First-principles data

Within r2SCAN+rVV10 with HSE06 band edges, Pmn21 Cu2HgSiS4(110) on P42/mnm SnO2(100) is found to have a valence offset (film less substrate) of 2.65 eV and a conduction offset (film less substrate) of 1.43 eV.
rhombohedral CaGa₂Sb₂O₇ (R32) was studied in DFT (r2SCAN), where its volume equals 15.9 Å³ per atom.
Within r2SCAN+rVV10, tetragonal YSi₂ (001) on CaF₂ (110), lattice match 2 is found to have a shortest distance across of 2.15 Å and an interface dipole of 1.51 eV.
Ru (0001)/monolayer MoS₂ was studied in r2SCAN+rVV10, where its unrelaxed work of separation equals 1.75 J/m², its spacing equals 2.26 Å, its work function of the contact equals 5.07 eV and its change of vacuum level on adding the sheet equals -0.248 eV.
Pm-3m NiAl(110) on P6/mmm HfB2(11-20) was studied in r2SCAN+rVV10, where its work of separation equals 3.63 J/m², its shortest distance across equals 2.04 Å and its contact potential equals 0.374 eV.
Pm-3m ScPd3(111) on P-3m1 Ge2Sb2Te5(0001) was studied in r2SCAN+rVV10 (remark: this method failed a lab check: work of separation), where its work of separation equals 1.47 J/m².
the SrSe (100)/Ba₂PdF₆ (100) heterojunction was studied in r2SCAN+rVV10 with HSE06 band edges, where its valence offset (film less substrate) equals 2.46 eV and its conduction offset (film less substrate) equals 1.38 eV.
Fe(110) on LaScO3(100) (orthorhombic perovskite structure) was studied in r2SCAN+rVV10 with HSE06 band edges, where its electron barrier equals 1.70 eV.
Within r2SCAN+rVV10 with HSE06 band edges, F-43m ZnSe(110) on P63/mmc InGaO3(11-20) is found to have a valence offset (film less substrate) of 2.05 eV and a conduction offset (film less substrate) of 1.10 eV.
F-43m GaN(110) on Ia-3 Y2O3(110) was studied in r2SCAN+rVV10, where its work of separation equals 1.63 J/m², its shortest distance across equals 1.86 Å and its interface dipole equals 2.18 eV.
Within r2SCAN+rVV10 with HSE06 band edges, Ibam SiS2(010) on C2/c Ba2ZnO3(001) is found to have a valence offset (film less substrate) of -1.48 eV and a conduction offset (film less substrate) of -2.07 eV.
Within r2SCAN with HSE06 band edges, Pd in contact with BAs (110) (remark: this method failed a lab check: a barrier's change between two contacts on one III–V crystal; this method failed a lab check: a barrier's change between two nitrides or other such compounds on Si or Ge) is found to have an electron barrier of 1.38 eV and a hole barrier of 0.380 eV.
Within r2SCAN+rVV10, Cu₃Sn (021) on Ni₂Si (101) is found to have a work of separation of 2.78 J/m², a shortest distance across of 2.31 Å and a contact potential of -0.454 eV.
Within r2SCAN+rVV10, Cu₃Al (021) on CaZn₂As₂ (0001), lattice match 2 is found to have a shortest distance across of 2.39 Å and an interface dipole of 0.584 eV.
P-3m1 Ba3MgNb2O9(01-11) on P-3m1 MgAl2C2(0001), fit 2 was studied in r2SCAN+rVV10 with HSE06 band edges, where its valence offset (film less substrate) equals -3.03 eV and its conduction offset (film less substrate) equals -1.30 eV.
the CaAgP (101̄0)/SrZnO₂ (101) heterojunction was studied in r2SCAN+rVV10 with HSE06 band edges, where its valence offset (film less substrate) equals 2.78 eV and its conduction offset (film less substrate) equals -0.930 eV.